Calculated properties

MgCa3S2O2 in Cmmm
functional: LDA
remark: doubtful: the cell and its end members may not have kept one structure
ΔE_mix vs. Cmmm Ca3MgO4 and Cmmm Ca3MgS4: 317.0 meV/atom

β-plumbic oxide (100) surface, film 5.0 angstroms in thickness
functional: GW (G₀W₀@r2SCAN)
calculated smallest direct gap: 2.317 eV

lithium hexachloroiridate(IV) in R-3, S_Cl, doped with 16.7% sulfur
functional: LDA
density of states within about 0.4 eV of the Fermi energy: 0.318 states/eV per atom
spin polarization ratio near the Fermi energy: -31.64 %
total magnetic moment per cell: 1.98 μB
max. atomic spin moment ms: 0.554 μB

IrTi2O5 in C2/m
functional: HSE06
remark: doubtful: it includes the strain energy of another functional's geometry
E_form: -2.25 eV per atom

zinc monoxide (001) surface in Pnma, film 13.0 angstroms in thickness
functional: r2SCAN+D3(BJ)
electron affinity: 4.06 eV
measured: ZnO (phase not stated): electron affinity = 4.1 eV (from conduction band level)

AgScTe2 (11-20) surface in P-3m1, film 10.4 angstroms in thickness
functional: HISS+SOC
electron affinity: 4.09 eV

Cr in Pm-3n, V substituting for Cr (14-fold site), 1 in 32
functional: r2SCAN-L
ΔE_sub: -0.12 eV

CoW in R-3m
functional: r2SCAN
volume: 13.7 Å^3/atom

Si4SOSe6 in Cm
functional: r2SCAN+D3(BJ)
remark: doubtful: the cell and its end members may not have kept one structure
ΔE_mix vs. C2/m Si2SSe3 and C2/m Si2OSe3: -2.777 meV/atom

Ga3AlSb2As2 in Amm2
functional: HSE06
ΔE_mix vs. Cmmm Al2SbAs and Cmmm Ga2SbAs: 4.164 meV/atom

tetragonal AlPt3 in P4/mbm, Sn_Pt (site 3 of 3), 1 of 24 replaced
functional: LAK
remark: doubtful: it includes the strain energy of another functional's geometry
ΔE_sub: -0.11 eV

AuPd4Nb5 (101) surface in P4/mmm, film 11.1 angstroms in thickness
functional: LDA
remark: doubtful: it includes the strain energy of another functional's geometry
specific surface energy: 2.73 J m-2